Calculated properties

Task: estimate the DFT-r2SCAN result for gallium replacing boron (GaB) in titanium monoboride (TiB) [Pnma, No. 62] (6.25% Ga-doped).
Answer: lattice parameter a 6.166 Å, lattice constant b 3.087 Å, lattice parameter c 4.595 Å, average distance from the dopant site to its 2 nearest neighbors 2.088 Å and ΔV_atom/V_atom 3.216 %

Q: What does DFT (LDA) give for a (010) surface slab of CrPt5 (about 12 Å thick, with nickel in place of the outermost platinum)?
A: The calculated band gap is 0.00 eV.

Task: estimate the DFT-HSE06 result for a (111)-oriented surface of Y6In2C [Fm-3m, No. 225] (t_film = 11.2 Å) (remark: doubtful: it includes the strain energy of another functional's geometry).
Answer: surface energy 1.00 J m-2

Task: estimate the DFT-r2SCAN result for a (110)-oriented surface of WTiO4 [I4_1md, No. 109] (t_film = 9.5 Å).
Answer: electronic DOS in a window of about ±0.2 eV centered on the Fermi energy 0.471 states/eV per atom